Task: estimate the PET-MAD-S 1.6 (machine-learned potential) result for Zr substituting for Ti (next to 5 C and 1 N) in TiHfCN (space group P4mm) (1 in 12).
Answer: substitution energy 0.02 eV

Task: estimate the r²SCAN-L result for Sn substituting for Ta (Sn_Ta) in tantalum phosphide (space group I41md, No. 109) (1 in 18) (remark: doubtful: it includes the strain energy of another functional's geometry).
Answer: substitution energy 4.62 eV

Task: estimate the PET-OMat-S (machine-learned potential) result for Cu substituting for Mg (Cu_Mg) (site 1 of 2) in Rh4FeZrMg2 (space group P4/mmm, No. 123) (1 in 8).
Answer: substitution energy 1.12 eV

Q: What does rVV10 give for P substituting for S (P_S) (site 4 of 4) in ZnPbS2 (space group P3m1, No. 156) (1 in 16)?
A: The substitution energy is 1.27 eV.

Q: What does rVV10 give for Hf substituting for Ta (Hf_Ta) (site 1 of 2) in 4Hc-tantalum diselenide (space group P63mc, No. 186) (1 in 16)?
A: The substitution energy is -0.82 eV.

Q: What does DFT-LDA give for Ga substituting for S (Ga_S) (site 2 of 3) in zirconium trisulfide (space group P21/m, No. 11) (1 in 36) (remark: doubtful: it includes the strain energy of another functional's geometry)?
A: The substitution energy is 1.46 eV.

Q: What does MS-B86bl give for S substituting for N (S_N) (site 1 of 2) in NbHf3Sc2N6 (space group C2/m, No. 12) (1 in 18) (remark: doubtful: it includes the strain energy of another functional's geometry)?
A: The substitution energy is 2.41 eV.

Task: estimate the vdW-DF3-opt2 result for P substituting for Te in Hf6FeTe2 (space group P31m) (1 in 6) (remark: doubtful: it includes the strain energy of another functional's geometry).
Answer: substitution energy -1.39 eV

Task: estimate the DFT (PBEsol) result for Sr substituting for Eu (Sr_Eu) in LaEuI4 (space group C2/c, No. 15) (1 in 4).
Answer: substitution energy -0.25 eV

Task: estimate the PET-OMat-S (machine-learned potential) result for Pd substituting for Pt (Pd_Pt) in Ag3Pt (space group P-6m2, No. 187) (1 in 9).
Answer: substitution energy -0.01 eV

Q: What does r2SCAN meta-GGA give for Au substituting for Mg in Mg2Pb5Se7 (space group P-1) (1 in 4)?
A: The substitution energy is 3.36 eV.

Q: What does PBEsol+D3 give for As substituting for N (As_N) in ordered Ca2NCl0.5I0.5 (space group R-3m, No. 166) (1 in 8) (remark: doubtful: it includes the strain energy of another functional's geometry)?
A: The substitution energy is 1.40 eV.

Q: What does r2SCAN meta-GGA give for vanadium substituting for Sc (next to 4 As and 2 S) in Sc4As3S (space group Cmmm, No. 65) (1 in 16)?
A: The substitution energy is 2.28 eV.

Task: estimate the PET-OMat-S+D3(BJ) (machine-learned potential) result for Sb substituting for Pb (Sb_Pb) in PbMgBr4 (space group P2/m, No. 10) (1 in 4).
Answer: substitution energy 2.19 eV

Task: estimate the r²SCAN+SOC result for Cd substituting for Ag (Cd_Ag) in ZnAgMg2Ba (space group I4mm, No. 107) (1 in 9).
Answer: substitution energy 0.00 eV

Task: estimate the BEEF-vdW result for Hf substituting for Zn (Hf_Zn) in spinel zinc gallate (space group Fd-3m, No. 227) (1 in 8) (remark: doubtful).
Answer: substitution energy -1.23 eV

Q: What does vdW-DF-cx give for Ge substituting for Ga (Ge_Ga) (site 1 of 2) in AlGaInP3 (space group Pm, No. 6) (1 in 4) (remark: doubtful: it includes the strain energy of another functional's geometry)?
A: The substitution energy is 1.41 eV.

Q: What does SevenNet-0 (machine-learned potential) give for Ca substituting for Fe (Ca_Fe) (next to 4 Al and 4 Fe) in triiron aluminide (space group Fm-3m, No. 225) (1 in 24)?
A: The substitution energy is 2.78 eV.

Q: What does r²SCAN+SOC give for Zn substituting for Mo (Zn_Mo) (site 1 of 2) in molybdenum mononitride (space group P63/mmc, No. 194) (1 in 16) (remark: doubtful: it includes the strain energy of another functional's geometry)?
A: The substitution energy is 1.30 eV.

Q: What does DFT (PBEsol) give for Ni substituting for Co in MoIr2Co (space group Cmcm) (1 in 8)?
A: The substitution energy is 0.18 eV.

Task: estimate the MACE-MPA-0 (machine-learned potential) result for P substituting for In (P_In) in monoclinic indium germanate (1 in 6).
Answer: substitution energy 2.06 eV

Task: estimate the HSE06+D3(BJ) result for Cr substituting for Mo (Cr_Mo) in MoW2S4Se2 (space group P-6m2, No. 187) (1 in 4) (remark: doubtful: it includes the strain energy of another functional's geometry).
Answer: substitution energy 1.72 eV

Task: estimate the r²SCAN+D3(BJ) result for Ge substituting for Sb (Ge_Sb) in AlGa2PSb2 (space group Cm, No. 8) (1 in 10) (remark: doubtful).
Answer: substitution energy 0.66 eV

Task: estimate the r2SCAN meta-GGA result for Si substituting for Fe (Si_Fe) in tetrataenite (FeNi) (1 in 16).
Answer: substitution energy -0.81 eV

Q: What does HSE06 hybrid DFT give for Zn substituting for Cu (Zn_Cu) (next to 4 As and 6 Cu) in Cu4CaAs2 (space group R-3m, No. 166) (1 in 16)?
A: The substitution energy is 0.33 eV.

Task: estimate the r2SCAN meta-GGA result for In substituting for Ti (5-fold site) in HfTi2GeO8 (space group Cm) (1 in 6).
Answer: substitution energy 6.35 eV

Q: What does rev-vdW-DF2 give for I substituting for Se (I_Se) (site 1 of 2) in ordered HfS1.2Se0.8 (space group C2/m, No. 12) (1 in 12) (remark: doubtful: it includes the strain energy of another functional's geometry)?
A: The substitution energy is 0.25 eV.

Q: What does PET-OMat-S (machine-learned potential) give for Al substituting for B (Al_B) in CuBO2 (space group I-42d, No. 122) (1 in 10)?
A: The substitution energy is -1.81 eV.

Q: What does r2SCAN meta-GGA give for Mo substituting for Sc (8-fold site) in Sc5Ge3 (space group P63/mcm) (1 in 20)?
A: The substitution energy is 1.37 eV.

Task: estimate the r2SCAN meta-GGA result for Sb substituting for Te (Sb_Te) (next to 4 Hg) in ordered Mg0.2Cd0.4Hg0.4Te (space group F222, No. 22) (1 in 15).
Answer: substitution energy 1.13 eV

Q: What does r²SCAN+SOC give for Zn substituting for Ge (Zn_Ge) in GaMo4GeC2 (space group P-6m2, No. 187) (1 in 4) (remark: doubtful: it includes the strain energy of another functional's geometry)?
A: The substitution energy is 0.00 eV.

Task: estimate the r2SCAN meta-GGA result for Ga substituting for Ge (Ga_Ge) in stannite copper cadmium germanium selenide (space group I-42m, No. 121) (1 in 4).
Answer: substitution energy -0.87 eV